Calculations on Cu2InGaTe4 in I-4 with r²SCAN+rVV10 yield a shear modulus of 24 GPa and a Young's modulus of 64 GPa.

With r²SCAN+rVV10, we obtain for the (0 1 0) facet of Ga3AsTeSe2 in Cm an ionization potential of 5.69 eV.

With r²SCAN, we obtain for the yttrium indium sulfide YInS3 in P21/m a magnetic moment of 0.00 μB/atom.

With DD-r²SCANH with spin-orbit coupling, we obtain for K4Hf5O12 in P-3m1 a calculated band gap of 5.89 eV.

With r²SCAN, we obtain for NaSrB12 in Fm-3m a volume of 10.3 Å³/atom.

With Boltzmann equation in the hybrid HSE06, we obtain for Cs2CdSnTe4 in I-42m (temperature: 300) a mean lattice thermal conductivity at 300 K by the Boltzmann equation in HSE06 of 0.60 W/(m K), a lattice thermal conductivity in its worst direction at 300 K by the Boltzmann equation in HSE06 of 0.36 W/(m K), a ratio of the best direction's lattice thermal conductivity to the worst's at 300 K by the Boltzmann equation in HSE06 of 3.06, a mean width of the phonons, as a share of their frequency, at 300 K by the Boltzmann equation in HSE06 of 3.74 % and a share of the lattice thermal conductivity that is tunnelling between modes at 300 K by the Boltzmann equation in HSE06 of 12.31 %.

Calculations on the barium copper selenide BaCu3Se3 in Pm-3n with r²SCAN yield a formation energy of -0.81 eV/atom.

Calculations on CrGeO4 in I41md with r²SCAN yield a largest atomic moment of 1.78 μB, a magnetisation of 0.41 T and a lead of parallel spins over the best other order of 30 meV per magnetic atom.